Computed values

| formula | case | functional | remark | result |
|---|---|---|---|---|
| Mo(CH3)Cl* → Mo(CH3)* + Cl* on Mo(110) | - | harmonic transition-state theory on RPBE//rev-vdW-DF2 | an earlier saddle may be higher | log₁₀ of the forward rate constant k_f (s⁻¹) at 200 °C 7.6; log₁₀ of the forward rate constant k_f (s⁻¹) at 300 °C 8.5; log₁₀ of the forward rate constant k_f (s⁻¹) at 400 °C 9.1; common logarithm of the rate constant of the back reaction in s⁻¹ per site, at 300 °C and unit coverages 11.2 |
| La,Ta-codoped polar orthorhombic HfO2 (Pca2₁) with 6.25% La and 6.25% Ta on the cation sites | fully relaxed at zero stress, one Hf28La2Ta2O64 special quasirandom structure, uniform switching path that exchanges the polar and spacer layers | GGA-PBEsol | not checked against measurements; another path to the same state is lower | ΔE_sw (switching barrier) 66.5 meV per formula unit |
| gas-phase dissociative ionization e⁻ + SiH2Et2 → SiH2Et + C2H5⁺ + 2 e⁻ | - | ωB97M-V//ωB97X-D3(BJ) | not checked against measurements | 0 K thermochemical limit for the reaction 11.68 eV |
| cleavage of the Si-O bond in the hydrogen silsesquioxane model cluster SiH(OSiH3)2-OSiH3 by aqueous HF | plus 3 explicit H2O, etchant conc. 1 M, proceeding associatively | LC-ωPBE-D3(BJ)/SMD//B3LYP-D4 | this method missed its lab check; in ωB97M-V/SMD it lies below a neighboring minimum, so is no barrier from that side | ΔG(separated reactants → TS2) at 25 °C (H transfer) 48.0 kJ/mol |